First-principles data

1. aqueous-phase [B(H$_3$SiO$_4$)$_2$(OH)], trigonal planar, singlet, ligand bound by 2 O, protonated at O ×6; ligand, in any protonation state: silicate: B3LYP-D4/C-PCM with 12 explicit outer waters B–O(ligand) distance (mean) 1.370 Å, mean bond length ⟨B–OH⟩ 1.365 Å, number of hydrogen bonds accepted from the solute by outer-shell water molecules 6, number of hydrogen bonds donated to the solute by outer-shell water molecules 5
2. clean (100) surface of MgO, ligand transfer O* + PCl3 → O-PCl2* + Cl*, which hands Cl to a top Mg atom (originally bonded to 5 O), cell area 1.41 nm²: r2SCAN+rVV10 (remark: the saddle covers only a later part of the step; the saddle may be that of another motion) ZPE(TS) − ZPE(adsorbed state) 0.01 eV, change in zero-point energy from the separated reactants to the transition state 0.03 eV